1. non-crystalline Ga-Zn oxide of metal composition Ga:Zn = 1:1, O atom (bonded to 2 Ga and 1 Zn at 1.79 to 2.01 Å), defect-free quenched configuration #5: r2SCAN (remark: such values missed their lab check; a learned potential made the glass) C_Q(¹⁷O) 4.59 MHz, EFG tensor asymmetry 0.61
2. non-crystalline Ga-Zn oxide of metal composition Ga:Zn = 2:1, O atom (bonded to 2 Ga and 1 Zn; 2.98 Å from the defect) at an O vacancy (charge +2; the missing O was bonded to 2 Ga and 1 Zn; nearest metals Zn at 2.4 Å, Ga at 2.5 Å, Ga at 2.8 Å, Ga at 2.9 Å and Zn at 3.3 Å): LAK on r2SCAN geometries (remark: such values missed their lab check; a learned potential made the glass) C_Q(¹⁷O) 4.06 MHz
3. amorphous 3:1:1 indium-gallium-zinc oxide, O atom (bonded to 4 In at 2.08 to 2.28 Å), defect-free quenched configuration #8: HSE06 on r2SCAN geometries (remark: such values missed their lab check; a learned potential made the glass) C_Q(¹⁷O) -1.30 MHz
4. amorphous 10:1:1 indium-gallium-zinc oxide, O atom (bonded to 3 In; 3.05 Å from the defect) at an O vacancy (charge 0; the missing O was bonded to 3 In and 1 Ga; nearest metals Ga at 1.7 Å, In at 1.9 Å, In at 2.4 Å, In at 2.9 Å and In at 3.5 Å): r2SCAN (remark: such values missed their lab check; a learned potential made the glass) C_Q(¹⁷O) 4.10 MHz, EFG tensor asymmetry 0.70
5. amorphous In-Zn oxide (In:Zn = 2:1), O atom (bonded to 3 In and 1 Zn; 2.26 Å from the defect) at interstitial H (charge -1; as a hydroxyl; nearest metals Zn at 2.4 Å, Zn at 2.5 Å, Zn at 2.5 Å, Zn at 2.6 Å and In at 3.0 Å): r2SCAN (remark: such values missed their lab check; a learned potential made the glass; it may ionize in a larger cell; metals trap two of the electrons, and in HSE06 such forms are almost never as stable as charge +1) C_Q(¹⁷O) 4.69 MHz, EFG tensor asymmetry 0.67
6. non-crystalline In-Zn oxide of metal composition In:Zn = 1:2, O atom (bonded to 1 In and 4 Zn; to 1 In and 3 Zn without the defect; 2.97 Å from the defect) at interstitial H (charge -1; as a hydroxyl; nearest metals Zn at 2.4 Å, In at 2.5 Å, Zn at 2.6 Å, In at 2.7 Å and Zn at 2.7 Å): HSE06 on r2SCAN geometries (remark: such values missed their lab check; a learned potential made the glass; it may ionize in a larger cell; metals trap two of the electrons, and in HSE06 such forms are almost never as stable as charge +1) C_Q(¹⁷O) -2.99 MHz
7. amorphous 5:1:6 indium-gallium-zinc oxide, O atom (bonded to 1 In, 1 Ga and 2 Zn at 1.85 to 2.14 Å), defect-free quenched configuration #7: HSE06 on r2SCAN geometries (remark: such values missed their lab check; a learned potential made the glass; the sign means little, as η is near 1) C_Q(¹⁷O) 1.76 MHz
8. amorphous InGaZnO4, O atom (bonded to 2 In and 1 Ga; 3.48 Å from the defect) at an O vacancy with one H 4.1 Å away (charge -1; as H on metal; the missing O was bonded to 2 Ga and 1 Zn; the metals nearest to the vacant site are In at 2.0 Å, In at 2.1 Å, In at 2.4 Å, Ga at 2.8 Å and Ga at 3.5 Å): r2SCAN (remark: such values missed their lab check; a learned potential made the glass; it may ionize in a larger cell; metals trap two of the electrons, and in HSE06 such forms are almost never as stable as charge +1) C_Q(¹⁷O) 4.98 MHz, EFG tensor asymmetry 0.10
9. non-crystalline In-Zn oxide of metal composition In:Zn = 5:1, O atom (bonded to 2 In and 2 Zn; 3.30 Å from the defect) at an O vacancy holding one H (charge +1; as H on metal; the missing O was bonded to 2 In and 2 Zn; nearest metals Zn at 1.9 Å, In at 2.2 Å, In at 2.3 Å, Zn at 2.7 Å and In at 3.8 Å): LAK on r2SCAN geometries (remark: such values missed their lab check; a learned potential made the glass) C_Q(¹⁷O) 1.16 MHz
10. amorphous 1:4:1 indium-gallium-zinc oxide, O atom (bonded to 3 Ga; 3.82 Å from the defect) (the lower in coupling of 2 such) at an O vacancy holding two H (charge 0; as two H on metals; the missing O was bonded to 2 Ga and 1 Zn; nearest metals Ga at 1.8 Å, Ga at 2.4 Å, Zn at 2.6 Å, Ga at 3.0 Å and Ga at 3.6 Å): HSE06 on r2SCAN geometries (remark: such values missed their lab check; a learned potential made the glass; includes a lasting rearrangement of the glass) C_Q(¹⁷O) 5.68 MHz
11. non-crystalline In-Ga oxide of metal composition In:Ga = 1:5, O atom (bonded to 2 Ga at 1.80 Å), defect-free quenched configuration #8: HSE06 on r2SCAN geometries (remark: such values missed their lab check; a learned potential made the glass) C_Q(¹⁷O) -6.46 MHz
12. amorphous 1:2:1 indium-gallium-zinc oxide, O atom (bonded to 2 In and 2 Zn; 3.93 Å from the defect) at interstitial H (charge -1; as a hydroxyl; nearest metals Ga at 2.3 Å, Ga at 2.3 Å, Zn at 2.8 Å, Zn at 3.0 Å and In at 3.0 Å): r2SCAN (remark: such values missed their lab check; a learned potential made the glass; metals trap two of the electrons, and in HSE06 such forms are almost never as stable as charge +1; includes a lasting rearrangement of the glass) C_Q(¹⁷O) 2.44 MHz, EFG tensor asymmetry 0.50